Calculations on a neutral Al interstitial in SrMgAl3 in I-4m2 (45-atom cell, from the pure elements) with r2SCAN-L (remark: doubtful: it includes the strain energy of another functional's geometry) yield a defect formation energy of 1.99 eV.